Computed values

LaZnAl (space group #44) by HSE06 hybrid DFT => calculated E_g 0.00 eV
Pt4Cu3 (space group #139), (1 0 0) facet, 4.1 Å film by r2SCAN meta-GGA => calculated E_g 0.00 eV
Sr6Se2Te3S (space group Cm) by GW (G0W0 from r2SCAN) => calculated E_g 3.02 eV
Mn2HfWO8 (space group #65), (0 1 0) facet, 3.5 Å film by HSE06 hybrid DFT (remark: not the ground state) => calculated E_g 2.74 eV
TiTa2Mo6 (space group P-31m) by HSE12s => calculated E_g 0.00 eV
ordered GeSe0.5Te0.5 (space group #26) by HSE06 hybrid DFT => calculated E_g 1.03 eV
orthorhombic MnNiGe (space group #62), (0 1 0) facet, 3.6 Å film by HSE06 hybrid DFT => calculated E_g 0.00 eV
VPd5 (space group #65), (1 0 0) facet, 7.7 Å film by DFT (PBEsol) => calculated E_g 0.00 eV
CaYO2Cl (space group #12), (0 1 0) facet, 5.9 Å film by r2SCAN meta-GGA => calculated E_g 3.98 eV
Ti3Rh4Ni (space group P4/mmm) by DFT (PBEsol) => calculated E_g 0.00 eV
Cu2SnBr6 (space group #148), isolated sheet, 1 layer by HISS => calculated E_g 2.28 eV
PdAuSn (space group #107), (1 1 0) facet, 15.0 Å film by HSE06 hybrid DFT => calculated E_g 0.00 eV
YSc2S3 (space group #164), (10-10) facet, 9.6 Å film by HSE06 hybrid DFT => calculated E_g 0.00 eV
Ga6Te4SeS (space group #8) by N12 => calculated E_g 1.03 eV
MnSeF (space group #156), isolated sheet, 1 layer by rVV10 => calculated E_g 0.00 eV
SrCaZn2Si2 (space group #164), (11-20) facet, 8.4 Å film by HISS => calculated E_g 0.90 eV
RuCoCuAl (space group #216), (1 1 0) facet, 4.1 Å film by HISS => calculated E_g 0.00 eV
MgLa2Co2 (space group C2/m), (100) surface, 8.7 Å film by rMS-RPBEl => calculated E_g 0.00 eV
ordered Mg0.5Zn0.5O (space group #59), (1 0 0) facet, 9.0 Å film by HSE06 hybrid DFT => calculated E_g 2.42 eV; vs measured: Mg0.5Zn0.5O (alloy): band gap = 4.5 eV (film)
Na2Li2PbSb2, (10-11)-oriented slab, about 8 Å thick (on the ordered crystal's own axes), with Cu for the outermost Li by HSEsol => calculated E_g 0.63 eV
Zr6CuAs2 (space group #189), (10-10) facet, 19.2 Å film by HSE06 hybrid DFT => calculated E_g 0.00 eV
Zr6AlAs2, (10-10) film, about 13 Å thick (on the ordered crystal's own axes), with Ti for the outermost Zr by HISS => calculated E_g 0.00 eV
TiIn3 (space group #139), (1 0 0) facet, 8.3 Å film by HSE06 hybrid DFT => calculated E_g 0.00 eV
K2W2O7 (space group #14), (0 1 0) facet, 13.7 Å film by DFT (PBEsol) => calculated E_g 2.22 eV